DFT results

Calculations on Al substituting for Si (10-fold site) in Y5Si3 [Fmmm] (1 in 12) with OFR2 (remark: doubtful: it includes the strain energy of another functional's geometry) yield a substitution energy E_sub of 0.69 eV.
Calculations on Mo substituting for vanadium in hexagonal Ca2VIr3 [P63/mmc, hexagonal] (1-in-6 replacement) with vdW-DF-C09 (remark: doubtful: it includes the strain energy of another functional's geometry) yield a substitution energy E_sub of 0.48 eV.
Calculations on In substituting for Hg (next to 1 Se and 3 Te) in orthorhombic ordered Cd0.25Hg0.75Se0.25Te0.75 [Amm2, orthorhombic] (1-in-12 replacement) with hybrid DFT (HSE06) (remark: doubtful: it includes the strain energy of another functional's geometry) yield a substitution energy E_sub of 0.08 eV.
Calculations on P substituting for Te (next to 1 Al) in monoclinic LaAlTe2 [Pm, monoclinic] (1-in-12 replacement) with DFT-PBEsol yield a substitution energy E_sub of 0.65 eV.
With r2SCAN+SOC, we obtain for Ta substituting for Sc in Sc2C [P-3m1] (1 in 18) (remark: doubtful: it includes the strain energy of another functional's geometry) a substitution energy E_sub of 0.30 eV.
Calculations on Zn substituting for In in Hf10In3Sb3 [P-62m] (1 in 6) with SCAN+rVV10 (remark: doubtful: it includes the strain energy of another functional's geometry) yield a substitution energy E_sub of 0.11 eV.
With DFT (r2SCAN), we obtain for Ti substituting for Hf in tetragonal HfMoGa6 [P4/mmm, tetragonal] (1-in-4 replacement) a substitution energy E_sub of -0.03 eV.
With r2SCAN+rVV10, we obtain for P substituting for S (next to 1 Mn and 2 Ni) in a sheet of MnNiS4 (1-in-24 replacement) (remark: doubtful: it includes the strain energy of another functional's geometry) a substitution energy E_sub of 1.28 eV.
With MACE-MPA-0 (machine-learned potential), we obtain for Ta substituting for vanadium (site 4 of 5) in orthorhombic V12AuSi3 [Pmmm, orthorhombic] (1-in-24 replacement) a substitution energy E_sub of 0.21 eV.
Calculations on Ti substituting for V in VTa4NbC6 [P3m1] (1 in 4) with DFT (r2SCAN) yield a substitution energy E_sub of -1.31 eV.
Calculations on As substituting for Se (site 1 of 3) in ZrSn4S7Se3 [P3m1] (1 in 9) with SevenNet-0+D3(BJ) (machine-learned potential) yield a substitution energy E_sub of 0.84 eV.
With DFT-PBEsol, we obtain for a substitutional Au atom in tetragonal indium (In) [I4/mmm, tetragonal] (1-in-32 replacement) a substitution energy E_sub of -0.04 eV.
Calculations on Ir substituting for Hf in tetragonal Hf2Ge [I4/mcm, tetragonal] (1-in-16 replacement) with r2SCAN+rVV10 yield a substitution energy E_sub of 1.36 eV.
Calculations on In substituting for Si in Ge5Si [P31m] (1 in 6) with MACE-MPA-0 (machine-learned potential) yield a substitution energy E_sub of 0.58 eV.
With DFT-PBEsol, we obtain for N substituting for S (site 2 of 2) in rhombohedral CsScS2 [R3m, rhombohedral] (1-in-14 replacement) a substitution energy E_sub of 3.25 eV.
Calculations on Sb substituting for P in Al2BP2As [I-4m2] (1 in 18) with hybrid DFT (HSE06) (remark: doubtful: it includes the strain energy of another functional's geometry) yield a substitution energy E_sub of 1.22 eV.
Calculations on Sb substituting for Hg (site 1 of 2) in MgHgSe2 [P1] (1 in 8) with OFR2 (remark: doubtful: it includes the strain energy of another functional's geometry) yield a substitution energy E_sub of 1.17 eV.
Calculations on In substituting for Cd (site 3 of 6) in trigonal Cd3SSe2 [P3m1, trigonal] (1-in-18 replacement) with AM05 (remark: doubtful: it includes the strain energy of another functional's geometry) yield a substitution energy E_sub of 0.73 eV.
Calculations on Hg substituting for Zn (next to 8 Zn) in tetragonal YScZn6 [P4/mmm, tetragonal] (1-in-24 replacement) with hybrid DFT (HSE06) yield a substitution energy E_sub of 0.13 eV.
With DFT-PBEsol, we obtain for Al substituting for Fe in FeIr4 [C2/m] (1 in 6) a substitution energy E_sub of -1.19 eV.
With HSE06+D3(BJ), we obtain for I substituting for Te in 1T-silicon ditelluride (1-in-36 replacement) a substitution energy E_sub of -0.75 eV.
With PET-MAD-S 1.6 (machine-learned potential), we obtain for Ga substituting for Zn in tetragonal ordered Mg0.5Zn0.5Sc [P4mm, tetragonal] (1-in-8 replacement) a substitution energy E_sub of -0.32 eV.
Calculations on Mn substituting for Si in Pt3Si [C2/m] (1 in 8) with hybrid DFT (HSE06) yield a substitution energy E_sub of 0.92 eV.
Calculations on Br substituting for Se (6-fold site) in rhombohedral Sb2Se2Te [R3m, rhombohedral] (1-in-14 replacement) with PET-OMat-S (machine-learned potential) (remark: doubtful: it includes the strain energy of another functional's geometry) yield a substitution energy E_sub of -0.32 eV.